Calculated properties

When Li migration by the vacancy mechanism in TaN (space group P-62m) (on Ta's site, paired with a vacancy of Ta) is calculated with DFT (r2SCAN) (remark: a structure wasn't relaxed in its final electronic state), the Bader charge of Li (in the lowest state) is 0.89 e, the magnetic moment of Li (in the lowest state) is 0 μB, the relaxation volume (in the lowest state) is -5.7 Å³, the shortest Li-N distance (in the lowest state) is 2.20 Å and the shortest Li-Ta distance (in the lowest state) is 2.84 Å.

We ran rev-vdW-DF2 on an ordered monolayer of the phosphonic acid C11H23O3P (R-PO(OH)2 → RPO3H* + H*, R = undec-10-enyl, H* on a surface anion) on bare monoclinic WO3(001) (1.84 molecules per nm², 1 per cell) (remark: not checked against measurements; protons moved, so the layer isn't quite the equation's product) and found that its reaction energy per molecule (from the uncoated surface and the gas, negative if favourable) is -2.72 eV and its reaction energy per area (from the uncoated surface and the gas, negative if favourable) is -5.0 eV/nm².

When an O atom (bonded to 3 Ga; 2.84 Å from the defect) at interstitial H (charge -1; as H on metal; nearest metals Ga at 1.5 Å, Ga at 2.7 Å, Ga at 2.9 Å, In at 3.2 Å and Ga at 3.3 Å) in amorphous oxide of In and Ga in the atomic ratio 1:5 is calculated with LAK on r2SCAN geometries (remark: such values missed their lab check; a learned potential made the glass; usually not the lowest form at this charge; includes a lasting rearrangement of the glass), the quadrupole coupling C_Q of ¹⁷O is 4.72 MHz.

We ran PBEsol + non-self-consistent spin-orbit coupling on rescaled r2SCAN geometries on an unsupported (0001) film with a thickness of 0.98 nm, made of Ta₂N (space group #164) (6-atomic-layer slab, both surfaces Ta-terminated, unrelaxed spacing of 1.26 Å to the subsurface N layer, T = 300 K, transport along [11-20]) (remark: not checked against measurements) and found that its ballistic conductance per width (Fermi level shifted by -0.2 eV) is 10.8 G₀/nm, its ballistic conductance per width (Fermi level shifted by -0.1 eV) is 9.25 G₀/nm, its ballistic conductance per width (Fermi level shifted by +0.1 eV) is 8.07 G₀/nm and its ballistic conductance per width (Fermi level shifted by +0.2 eV) is 8.15 G₀/nm.